Simulation summary

Calculations on monoclinic dinickel boride (Ni2B) (C2/m, no. 12) with r²SCAN yield a reflectance (450 nm) of 49 %, a reflectance (550 nm) of 55 %, a reflectance (633 nm) of 59 % and a reflectance (650 nm) of 60 %.
Calculations on Cu5Ag3 (P4/mmm) with r²SCAN yield a reflectance (450 nm) of 65 %, a reflectance (550 nm) of 71 %, a reflectance (633 nm) of 81 % and a reflectance (650 nm) of 83 %.
Calculations on tetragonal La2CuAu3Al4 (P-4m2, no. 115) with r²SCAN yield a reflectance (450 nm) of 51 %, a reflectance (550 nm) of 48 %, a reflectance (633 nm) of 52 % and a reflectance (650 nm) of 54 %.
With r²SCAN, we obtain for tetragonal ScMgPt2 (P4/mmm, no. 123) a reflectance (450 nm) of 54 %, a reflectance (550 nm) of 63 %, a reflectance (633 nm) of 64 % and a reflectance (650 nm) of 63 %.
Calculations on orthorhombic Ta2NiPd6 (Fmmm, no. 69) with r²SCAN yield a reflectance (450 nm) of 57 %, a reflectance (550 nm) of 57 %, a reflectance (633 nm) of 57 % and a reflectance (650 nm) of 57 %.
Calculations on orthorhombic MgPd3Ga (Cmcm, no. 63) with r²SCAN yield a reflectance (450 nm) of 46 %, a reflectance (550 nm) of 52 %, a reflectance (633 nm) of 65 % and a reflectance (650 nm) of 67 %.
Calculations on orthorhombic BaNi2Zn3 (Cmcm, no. 63) with r²SCAN yield a reflectance (450 nm) of 45 %, a reflectance (550 nm) of 53 %, a reflectance (633 nm) of 61 % and a reflectance (650 nm) of 62 %.
With r²SCAN, we obtain for tetragonal HfNi2Pd (P4/mmm, no. 123) a reflectance (450 nm) of 59 %, a reflectance (550 nm) of 63 %, a reflectance (633 nm) of 62 % and a reflectance (650 nm) of 62 %.
With r2SCAN+rVV10, we obtain for rhombohedral Ba3La3YSe8 (R-3m, no. 166) a reflectance (450 nm) of 17 %, a reflectance (550 nm) of 12 %, a reflectance (633 nm) of 10 % and a reflectance (650 nm) of 10 %.
With r²SCAN, we obtain for tetragonal BaRh2B2N (I4/mmm, no. 139) a reflectance (450 nm) of 48 %, a reflectance (550 nm) of 44 %, a reflectance (633 nm) of 40 % and a reflectance (650 nm) of 40 %.
With r²SCAN, we obtain for MoRh (P4/mmm) a reflectance (450 nm) of 67 %, a reflectance (550 nm) of 67 %, a reflectance (633 nm) of 67 % and a reflectance (650 nm) of 67 %.
With r²SCAN, we obtain for tetragonal Sr4AgZn (P4/mmm, no. 123) a reflectance (450 nm) of 41 %, a reflectance (550 nm) of 69 %, a reflectance (633 nm) of 71 % and a reflectance (650 nm) of 70 %.
With r²SCAN, we obtain for ZrTi2Mn (Immm) a reflectance (450 nm) of 59 %, a reflectance (550 nm) of 59 %, a reflectance (633 nm) of 59 % and a reflectance (650 nm) of 60 %.
With r2SCAN+rVV10, we obtain for NiV2Se4S2 (C2/m) a reflectance (450 nm) of 42 %, a reflectance (550 nm) of 41 %, a reflectance (633 nm) of 42 % and a reflectance (650 nm) of 42 %.
Calculations on TbNiGa2 (Cmcm) with r²SCAN yield a reflectance (450 nm) of 46 %, a reflectance (550 nm) of 51 %, a reflectance (633 nm) of 61 % and a reflectance (650 nm) of 62 %.
Calculations on Sr2CaPd9 (R-3m) with r²SCAN yield a reflectance (450 nm) of 51 %, a reflectance (550 nm) of 57 %, a reflectance (633 nm) of 58 % and a reflectance (650 nm) of 58 %.
With r²SCAN, we obtain for tetragonal LaRhAl3 (I4mm, no. 107) a reflectance (450 nm) of 49 %, a reflectance (550 nm) of 53 %, a reflectance (633 nm) of 57 % and a reflectance (650 nm) of 59 %.
Calculations on tetragonal AuAlBi (P4/nmm, no. 129) with r²SCAN yield a reflectance (450 nm) of 71 %, a reflectance (550 nm) of 66 %, a reflectance (633 nm) of 71 % and a reflectance (650 nm) of 71 %.
With r²SCAN, we obtain for tetragonal Ni7GeSb2P2 (I4/mmm, no. 139) a reflectance (450 nm) of 57 %, a reflectance (550 nm) of 64 %, a reflectance (633 nm) of 66 % and a reflectance (650 nm) of 66 %.
Calculations on orthorhombic Ba2Ga3Si (Fmmm, no. 69) with r²SCAN yield a reflectance (450 nm) of 40 %, a reflectance (550 nm) of 40 %, a reflectance (633 nm) of 45 % and a reflectance (650 nm) of 45 %.
With r²SCAN, we obtain for tetragonal CaLaIn6 (P4/mmm, no. 123) a reflectance (450 nm) of 73 %, a reflectance (550 nm) of 78 %, a reflectance (633 nm) of 78 % and a reflectance (650 nm) of 78 %.
With r²SCAN, we obtain for Al8Ge (I4/mmm) a reflectance (450 nm) of 91 %, a reflectance (550 nm) of 89 %, a reflectance (633 nm) of 88 % and a reflectance (650 nm) of 88 %.
With r²SCAN, we obtain for LaCo4 (I4/mmm) a reflectance (450 nm) of 54 %, a reflectance (550 nm) of 55 %, a reflectance (633 nm) of 55 % and a reflectance (650 nm) of 55 %.
Calculations on orthorhombic SrAu3Ga5 (Cmcm, no. 63) with r²SCAN yield a reflectance (450 nm) of 66 %, a reflectance (550 nm) of 65 %, a reflectance (633 nm) of 67 % and a reflectance (650 nm) of 67 %.
Calculations on rhombohedral Zn3Al2 (R-3m, no. 166) with r²SCAN yield a reflectance (450 nm) of 89 %, a reflectance (550 nm) of 87 %, a reflectance (633 nm) of 84 % and a reflectance (650 nm) of 83 %.
With r²SCAN, we obtain for tetragonal Pd2ZnIn (P4/mmm, no. 123) a reflectance (450 nm) of 35 %, a reflectance (550 nm) of 48 %, a reflectance (633 nm) of 74 % and a reflectance (650 nm) of 78 %.
With r²SCAN, we obtain for tetragonal V7Si (I4/mmm, no. 139) a reflectance (450 nm) of 51 %, a reflectance (550 nm) of 49 %, a reflectance (633 nm) of 49 % and a reflectance (650 nm) of 49 %.
Calculations on Ti2Ni2Rh2GaAl (P-4m2) with r²SCAN yield a reflectance (450 nm) of 50 %, a reflectance (550 nm) of 55 %, a reflectance (633 nm) of 50 % and a reflectance (650 nm) of 50 %.
Calculations on orthorhombic Ba3Mg4Ga4 (Immm, no. 71) with r²SCAN yield a reflectance (450 nm) of 63 %, a reflectance (550 nm) of 56 %, a reflectance (633 nm) of 57 % and a reflectance (650 nm) of 56 %.
Calculations on Hf4NbC4 (I4/m) with r²SCAN yield a reflectance (450 nm) of 39 %, a reflectance (550 nm) of 45 %, a reflectance (633 nm) of 48 % and a reflectance (650 nm) of 47 %.
Calculations on cubic BaPtGe (P2_13, no. 198) with r²SCAN yield a reflectance (450 nm) of 46 %, a reflectance (550 nm) of 45 %, a reflectance (633 nm) of 41 % and a reflectance (650 nm) of 41 %.
With r²SCAN, we obtain for La2BC2 (I4/mmm) a reflectance (450 nm) of 22 %, a reflectance (550 nm) of 18 %, a reflectance (633 nm) of 21 % and a reflectance (650 nm) of 22 %.